Simulation summary

Crystal & Case & Method & Remark & Initial-state Ga 1s binding-energy shift (relative to its element's mean in the defect-free film) [eV] & Initial-state Ga 1s binding-energy shift (relative to the same atom without the defect) [eV] \\
\hline
amorphous Ga-Zn-O with Ga:Zn = 2:1 & Ga atom (bonded to 5 O; 3.62 Å from the defect) at an O vacancy with one H 2.2 Å away (charge -1; as H on metal; the missing O was bonded to 2 Ga and 1 Zn; the metals nearest to the vacant site are Ga at 1.2 Å, Zn at 1.9 Å, Ga at 2.4 Å, Ga at 2.7 Å and Zn at 3.1 Å) & r2SCAN & not checked against measurements; a learned potential made the glass; metals trap two of the electrons; without the cell's charged background, about 0.2 eV higher per unit of positive charge; with the core hole its sign may differ & 0.02 & -0.10 \\
glassy Ga$_2$O$_3$ & Ga atom (bonded to 5 O; 3.24 Å from the defect) at interstitial H (charge -1; as H on metal; nearest metals Ga at 1.5 Å, Ga at 2.5 Å, Ga at 2.8 Å, Ga at 3.0 Å and Ga at 3.2 Å) & r2SCAN & not checked against measurements; a learned potential made the glass; usually not the lowest form at this charge; includes a lasting rearrangement of the glass; without the cell's charged background, about 0.2 eV higher per unit of positive charge; with the core hole its sign may differ & 0.16 & -0.26 \\
amorphous In-Ga oxide (In:Ga = 1:5) & Ga atom (bonded to 4 O; 3.61 Å from the defect) at an O vacancy holding two H (charge 0; as two H on metals; the missing O was bonded to 1 In and 2 Ga; nearest metals Ga at 2.0 Å, In at 2.0 Å, Ga at 2.4 Å, Ga at 3.0 Å and Ga at 3.2 Å) & r2SCAN & not checked against measurements; a learned potential made the glass; with the core hole its sign may differ & 0.17 & -0.04 \\
non-crystalline In–Ga–Zn oxide with [In]:[Ga]:[Zn] = 1:4:1 & Ga atom (bonded to 4 O; 3.21 Å from the defect) at an O vacancy (charge +2; the missing O was bonded to 3 Ga; nearest metals Ga at 1.6 Å, Ga at 2.3 Å, Ga at 3.0 Å, Ga at 3.2 Å and Ga at 3.3 Å) & r2SCAN & not checked against measurements; a learned potential made the glass; includes a lasting rearrangement of the glass; without the cell's charged background, about 0.2 eV higher per unit of positive charge; with the core hole its sign may differ & 0.32 & -0.08 \\
amorphous In-Ga-Zn oxide (In:Ga:Zn = 2:3:1) & Ga atom (bonded to 4 O; 2.28 Å from the defect) at an O vacancy holding one H (charge -1; as H on metal; the missing O was bonded to 2 In and 1 Ga; nearest metals In at 1.6 Å, Ga at 2.4 Å, In at 2.4 Å, Ga at 2.8 Å and Zn at 3.1 Å) & r2SCAN & not checked against measurements; a learned potential made the glass; metals trap two of the electrons, and in HSE06 such forms are almost never as stable as charge +1; without the cell's charged background, about 0.2 eV higher per unit of positive charge; with the core hole its sign may differ & -0.12 & -0.06 \\